Calculated properties

compound	symmetry	method	result
Ca2Pt3Sb	#166	MACE-MPA-0 (machine-learned potential)	arithmetic mean of the Voigt and Reuss shear moduli 41.96 GPa; E_VRH 110.4 GPa; second-order elastic constant C11 164.0 GPa; second-order elastic constant C12 56.53 GPa; second-order elastic constant C13 69.33 GPa; second-order elastic constant C33 180.6 GPa
TiNiCu2	#129	MACE-MPA-0 (machine-learned potential)	formation enthalpy -0.17 eV atom⁻¹
Hf2Nb3Pt	R-3m	HSEsol	electronic density of states near the Fermi level (within about 0.2 eV) 0.529 states/eV per atom
ordered In0.5Ga0.5As0.5P0.25Sb0.25	#35	DFT-HSE06	CBM effective mass 0.04 m0